formula	symmetry	case	theory	result
ScRh₆C₂Se₂	Pm	(010) in-plane biaxial strain of +2%	DFT-PBE	mean density of states in a window of roughly ±0.4 eV centred on E_F 0.606 states/eV per atom
LiBiTi₂O₆	Pmm2	+2.4% axial strain in the [100] direction	DFT-PBE	longest Li–neighbour distance in the first coordination sphere 2.039 Å; average Poisson strain -1.227 %
IrPdGeSi	Pm	(100) in-plane biaxial strain of +1.2%	DFT (LDA)	volume per atom 14.9 Å³/atom
ordered Sn₀.₅Ge₀.₅	P-3m1	-	PET-MAD-S 1.6 (machine-learned potential)	Hill shear modulus 21.54 GPa; VRH Young's modulus 56.13 GPa; c11 72.48 GPa; c12 32.66 GPa; c13 30.15 GPa; c33 99.27 GPa